Compound & Space group & System & Functional & Remark & Result \\
\hline
Nb2N & P-31m & dissolved Sb, rich limits set by the pure elements or spontaneous vacancies, ignoring other compounds & optB86b-vdW on r2SCAN geometries & not checked against measurements; a lower, disordered structure isn't counted; this route is in doubt & activation energy for interstitial diffusion at equilibrium under Nb-rich conditions, referenced to the most stable site 4.86 eV; activation energy for interstitial diffusion at equilibrium under N-rich conditions, referenced to the most stable site 6.43 eV \\
RhSi & Pnma & dissolved Cu, rich limits set by the pure elements or spontaneous vacancies, ignoring other compounds & RPBE on r2SCAN geometries & not checked against measurements & activation energy for interstitial diffusion at equilibrium under Rh-rich conditions, referenced to the most stable site 2.09 eV; activation energy for interstitial diffusion at equilibrium under Si-rich conditions, referenced to the most stable site 2.86 eV \\